Ge2HfO4 [No. 135] was studied in DFT-PBEsol, where its electron effective mass equals 0.58 mₑ.
ordered Bi2Te2.25S0.75 [No. 6] was studied in rVV10, where its electron effective mass equals 0.23 mₑ.
Within DFT (LDA), SrBa2Sb2 [No. 164] (remark: doubtful: the gap is so narrow that the bands may be inverted) is found to have an electron effective mass of 0.38 mₑ.
CsSnCl2Br [Cm] was studied in DFT-PBEsol, where its electron effective mass equals 0.24 mₑ.
Within r2SCAN+rVV10, Hg3TeS2 [C2] is found to have an electron effective mass of 0.52 mₑ.
GaNaFr2Cl5F [No. 107] was studied in DFT-PBEsol, where its electron effective mass equals 0.44 mₑ.
Within HISS+SOC, MgCu2SiTe3Se [Cm] is found to have an electron effective mass of 0.34 mₑ.
AuRbF6 [No. 166] was studied in DFT (r2SCAN) (remark: doubtful), where its electron effective mass equals 3.15 mₑ.
Within rMGGAC, ordered KNa0.5Li0.5S [No. 115] is found to have an electron effective mass of 0.37 mₑ.
Ga4In2NP4As [No. 1] was studied in DFT-PBEsol (remark: doubtful: the gap is so narrow that the bands may be inverted), where its electron effective mass equals 0.05 mₑ.
Within DFT-PBEsol, ordered AlAs0.5Sb0.5 [No. 31] is found to have an electron effective mass of 0.34 mₑ.
Within DFT-PBEsol, Sr2H3F [Pn-3m] is found to have an electron effective mass of 0.51 mₑ.
Within r2SCAN+D3(BJ), Nb2Ca4O9 [No. 176] is found to have an electron effective mass of 2.08 mₑ.
TlIn2RbSe4 [No. 187] was studied in DFT (r2SCAN), where its electron effective mass equals 0.31 mₑ.
ordered Ba0.5Sr0.5AuSi2P3 [No. 6] was studied in r2SCAN+D3(BJ), where its electron effective mass equals 0.61 mₑ.
Within DFT-PBEsol, HfGeO4 [P-421m] is found to have an electron effective mass of 0.41 mₑ.
Sn2ZrS3Se3 [No. 146] was studied in HSE06+D3(BJ), where its electron effective mass equals 0.50 mₑ.
HgCd5Se3Te3 [No. 156] was studied in r2SCAN+D4, where its electron effective mass equals 0.06 mₑ.
SnAlAgTe2S2 [No. 5] was studied in DFT (LDA) (remark: doubtful), where its electron effective mass equals 0.17 mₑ.
Within r2SCAN+SOC, SnGaNaS4 [No. 82] is found to have an electron effective mass of 0.42 mₑ.
Within DFT-PBEsol, ordered Cd0.8Hg0.2Te [No. 119] is found to have an electron effective mass of 0.03 mₑ.
ordered In0.5Ga0.5S0.75Se0.25 [No. 8] was studied in DFT (r2SCAN), where its electron effective mass equals 0.19 mₑ.
TiSrLi2O4 [No. 121] was studied in DFT (r2SCAN), where its electron effective mass equals 2.88 mₑ.
AlNaH4 [No. 63] was studied in r2SCAN+D3(BJ), where its electron effective mass equals 0.83 mₑ.
ZnSr4S5 [No. 139] was studied in hybrid DFT (HSE06), where its electron effective mass equals 0.35 mₑ.
AgGaGeSe4 [I-4] was studied in r2SCAN+D3(BJ)-ATM, where its electron effective mass equals 0.18 mₑ.
InBr2I [No. 194] was studied in MVS, where its electron effective mass equals 0.76 mₑ.
Within hybrid DFT (HSE06), ordered Mg0.25Hg0.25Zn0.5Se [No. 156] is found to have an electron effective mass of 0.12 mₑ.
AlGaBAs3 [No. 156] was studied in r2SCAN+D3(BJ), where its electron effective mass equals 0.13 mₑ.
AuScO2 [No. 166] was studied in vdW-DF-cx, where its electron effective mass equals 0.62 mₑ.
Within DFT (r2SCAN), TaTl2FrO4 [No. 121] is found to have an electron effective mass of 0.44 mₑ.
Within hybrid DFT (HSE06), ordered LiGaS0.5Se1.5 [No. 5] is found to have an electron effective mass of 0.28 mₑ.